Computed values

A15 Nb3Pt, substitutional Hf on the Pt site (Hf_Pt), 1 in 8 by PBEsol → electronic density of states near the Fermi level (within about 0.4 eV) 1.016 states/eV per atom
Ca3Pd2Ag [P4/mmm], (110) surface, 7.5 Å film by r2SCAN+SOC (remark: doubtful) → electronic density of states near the Fermi level (within about 0.2 eV) 0.338 states/eV per atom
Ba3MoO6 [C2/m] by PET-OMat-S (machine-learned potential) → shear modulus (VRH average) 19.32 GPa, E_Hill 54.05 GPa, Poisson's ratio (Hill) 0.399, longitudinal wave speed cL in a polycrystal 4.475 km s⁻¹, aggregate shear-wave velocity VS 1.836 km s⁻¹, θD from elastic constants 238.3 K
Li2HCl [R-3m] by r2SCAN+D3(BJ) (remark: doubtful) → hole effective mass (harmonic mean over directions) 0.863 m₀